DFT results

Al3Sc (scandium trialuminide) (Pm-3m), freestanding 0.61 nm (100) film, thickness 3 atomic layers, two Al-terminated surfaces, T = 300 K, I ∥ [011] by RPBE on rescaled r2SCAN geometries (remark: not checked against measurements) -> G_ball/W 5.73 G₀/nm, Sharvin conductance per unit cross section GSh/A 0.715 ×10¹⁵ S/m², (G_bal/A)/(G_bal/A)_bulk 1.27, bulk-normalized conductivity (CRTA, same τ as bulk) 0.885
AlIr (Pm-3m), freestanding 1.48 nm (110) film, 7 ML, T = 300 K, I ∥ [1-10] by RPBE on rescaled r2SCAN geometries (remark: not checked against measurements) -> ballistic-limit G/W (chemical potential shift Δμ = -0.2 eV) 7.00 G₀/nm, ballistic-limit G/W (chemical potential shift Δμ = -0.1 eV) 6.86 G₀/nm, ballistic-limit G/W (chemical potential shift Δμ = +0.1 eV) 6.58 G₀/nm, ballistic-limit G/W (chemical potential shift Δμ = +0.2 eV) 6.67 G₀/nm
Ir (iridium) (Fm-3m), freestanding 1.11 nm (111) film, 5 atomic planes, ordered array of 7.8 F adatoms per nm² on the upper surface, at 300 K, current flow in the [10-1] direction by PBEsol + non-self-consistent spin-orbit coupling on rescaled r2SCAN geometries (remark: not checked against measurements) -> G_ball/W 19.8 G₀/nm, Sharvin conductance per unit cross section GSh/A 1.38 ×10¹⁵ S/m², (G_bal/A)/(G_bal/A)_bulk 0.713, bulk-normalized conductivity (CRTA, same τ as bulk) 0.443, ballistic conductance normalized to the clean-film value in the same crystallographic direction 0.780
Rh (elemental rhodium) (Fm-3m), freestanding 1.1 nm (111) film, 5 atomic planes, ordered array of 8 O adatoms per nm² on the upper surface, at 300 K, current flow in the [10-1] direction by r2SCAN meta-GGA (remark: not checked against measurements; magnetic here, unlike the bulk, perhaps spuriously; functionals differ widely on its moments) -> ballistic-limit G/W (chemical potential shift Δμ = -0.2 eV) 22.8 G₀/nm, ballistic-limit G/W (chemical potential shift Δμ = -0.1 eV) 22.1 G₀/nm, ballistic-limit G/W (chemical potential shift Δμ = +0.1 eV) 20.6 G₀/nm, ballistic-limit G/W (chemical potential shift Δμ = +0.2 eV) 19.1 G₀/nm
TiAl (titanium monoaluminide) (P4/mmm), freestanding 0.69 nm (111) film, 3 atomic layers thick, transport along [1-10] at 300 K, indices refer to the four-atom unit cell by r2SCAN meta-GGA (remark: not checked against measurements; magnetic here, unlike the bulk, perhaps spuriously; functionals differ widely on its moments) -> ballistic-limit G/W (chemical potential shift Δμ = -0.2 eV) 4.29 G₀/nm, ballistic-limit G/W (chemical potential shift Δμ = -0.1 eV) 3.83 G₀/nm, ballistic-limit G/W (chemical potential shift Δμ = +0.1 eV) 3.75 G₀/nm, ballistic-limit G/W (chemical potential shift Δμ = +0.2 eV) 4.38 G₀/nm
Ru2Si (Pnma), freestanding 0.62 nm (001) film, atomic layers: 10, termination: Si on Ru (both faces), unrelaxed first interlayer spacing: 0.24 Å, temperature: 300 K, current direction: [100] by PBEsol on rescaled r2SCAN geometries (remark: not checked against measurements) -> ballistic-limit G/W (chemical potential shift Δμ = -0.2 eV) 5.37 G₀/nm, ballistic-limit G/W (chemical potential shift Δμ = -0.1 eV) 4.49 G₀/nm, ballistic-limit G/W (chemical potential shift Δμ = +0.1 eV) 6.17 G₀/nm, ballistic-limit G/W (chemical potential shift Δμ = +0.2 eV) 6.09 G₀/nm
MoP (molybdenum monophosphide) (P-6m2), freestanding 1.11 nm (0001) film, thickness 7 atomic layers, two P-terminated surfaces, T = 300 K, I ∥ [1-100] by PBEsol + non-self-consistent spin-orbit coupling on rescaled r2SCAN geometries (remark: not checked against measurements; very sensitive to the Fermi level) -> G_ball/W 4.02 G₀/nm, Sharvin conductance per unit cross section GSh/A 0.282 ×10¹⁵ S/m², (G_bal/A)/(G_bal/A)_bulk 0.455, bulk-normalized conductivity (CRTA, same τ as bulk) 0.239
RhAl (rhodium aluminide) (Pm-3m), freestanding 1.47 nm (110) film, 7 ML, T = 300 K, I ∥ [001] by PBEsol + non-self-consistent spin-orbit coupling on rescaled r2SCAN geometries (remark: not checked against measurements) -> ballistic-limit G/W (chemical potential shift Δμ = -0.2 eV) 10.5 G₀/nm, ballistic-limit G/W (chemical potential shift Δμ = -0.1 eV) 11.0 G₀/nm, ballistic-limit G/W (chemical potential shift Δμ = +0.1 eV) 11.1 G₀/nm, ballistic-limit G/W (chemical potential shift Δμ = +0.2 eV) 11.0 G₀/nm
MoSi2 (I4/mmm), free-standing 0.78 nm thick (001) film, 6 atomic layers, both faces Si-terminated and cut 1.29 Å above the next Mo layer, with 9.7 N atoms/nm² adsorbed in an ordered layer on the top face, 300 K, current along [110] by PBEsol on rescaled r2SCAN geometries (remark: not checked against measurements) -> G_ball/W 6.29 G₀/nm, Sharvin conductance per unit cross section GSh/A 0.625 ×10¹⁵ S/m², (G_bal/A)/(G_bal/A)_bulk 5.13, bulk-normalized conductivity (CRTA, same τ as bulk) 3.26
Mo (molybdenum) (Im-3m), freestanding 0.47 nm (100) film, 3 ML, T = 300 K, I ∥ [011] by RPBE on rescaled r2SCAN geometries (remark: not checked against measurements) -> ballistic-limit G/W (chemical potential shift Δμ = -0.2 eV) 9.44 G₀/nm, ballistic-limit G/W (chemical potential shift Δμ = -0.1 eV) 8.80 G₀/nm, ballistic-limit G/W (chemical potential shift Δμ = +0.1 eV) 8.81 G₀/nm, ballistic-limit G/W (chemical potential shift Δμ = +0.2 eV) 9.36 G₀/nm
Al (Fm-3m), free-standing 1.2 nm thick (100) film, 6 atomic layers, 300 K, current along [001] by RPBE on rescaled r2SCAN geometries (remark: not checked against measurements) -> ballistic-limit G/W (chemical potential shift Δμ = -0.2 eV) 21.0 G₀/nm, ballistic-limit G/W (chemical potential shift Δμ = -0.1 eV) 21.7 G₀/nm, ballistic-limit G/W (chemical potential shift Δμ = +0.1 eV) 23.2 G₀/nm, ballistic-limit G/W (chemical potential shift Δμ = +0.2 eV) 23.7 G₀/nm
Os (P63/mmc), free-standing 3.09 nm thick (10-10) film, 26 atomic layers, both faces Os-terminated and cut 0.79 Å above the next layer, 300 K, current along [0001] by RPBE on rescaled r2SCAN geometries (remark: not checked against measurements; functionals differ widely on its moments) -> ballistic-limit G/W (chemical potential shift Δμ = -0.2 eV) 43.8 G₀/nm, ballistic-limit G/W (chemical potential shift Δμ = -0.1 eV) 42.8 G₀/nm, ballistic-limit G/W (chemical potential shift Δμ = +0.1 eV) 40.2 G₀/nm, ballistic-limit G/W (chemical potential shift Δμ = +0.2 eV) 41.2 G₀/nm
TaN (tantalum(III) nitride) (P-6m2), freestanding 0.43 nm (0001) film, thickness 3 atomic layers, two Ta-terminated surfaces, T = 300 K, I ∥ [1-100] by PBEsol on rescaled r2SCAN geometries (remark: not checked against measurements; functionals differ widely on its moments) -> ballistic-limit G/W (chemical potential shift Δμ = -0.2 eV) 10.3 G₀/nm, ballistic-limit G/W (chemical potential shift Δμ = -0.1 eV) 9.70 G₀/nm, ballistic-limit G/W (chemical potential shift Δμ = +0.1 eV) 6.64 G₀/nm, ballistic-limit G/W (chemical potential shift Δμ = +0.2 eV) 3.92 G₀/nm
NiAl (nickel monoaluminide) (Pm-3m), freestanding 3.04 nm (110) film, 15 atomic planes, ordered array of 8.6 F adatoms per nm² on the upper surface, at 300 K, current flow in the [001] direction by r2SCAN meta-GGA (remark: not checked against measurements) -> G_ball/W 33.2 G₀/nm, Sharvin conductance per unit cross section GSh/A 0.848 ×10¹⁵ S/m², (G_bal/A)/(G_bal/A)_bulk 0.859, bulk-normalized conductivity (CRTA, same τ as bulk) 0.694, ballistic conductance normalized to the clean-film value in the same crystallographic direction 0.900
RuAl (ruthenium monoaluminide) (Pm-3m), freestanding 0.63 nm (110) film, 3 atomic planes, ordered array of 7.9 H adatoms per nm² on the upper surface, at 300 K, current flow in the [001] direction by r2SCAN meta-GGA (remark: not checked against measurements; magnetic here, unlike the bulk, perhaps spuriously; functionals differ widely on its moments) -> G_ball/W 7.76 G₀/nm, Sharvin conductance per unit cross section GSh/A 0.951 ×10¹⁵ S/m², (G_bal/A)/(G_bal/A)_bulk 0.750, bulk-normalized conductivity (CRTA, same τ as bulk) 0.594, majority-spin ballistic conductance fraction G_maj/(G_maj + G_min) 53 %, ballistic conductance normalized to the clean-film value in the same crystallographic direction 0.928
TaAs (tantalum monoarsenide) (I4_1md), freestanding 0.45 nm (112) film, 4-atomic-layer slab, asymmetrically terminated, topmost layer Ta, 300 K, J ∥ [11-1] by PBEsol + non-self-consistent spin-orbit coupling on rescaled r2SCAN geometries (remark: not checked against measurements; very sensitive to the Fermi level) -> ballistic-limit G/W (chemical potential shift Δμ = -0.2 eV) 2.80 G₀/nm, ballistic-limit G/W (chemical potential shift Δμ = -0.1 eV) 1.39 G₀/nm, ballistic-limit G/W (chemical potential shift Δμ = +0.1 eV) 1.15 G₀/nm, ballistic-limit G/W (chemical potential shift Δμ = +0.2 eV) 2.27 G₀/nm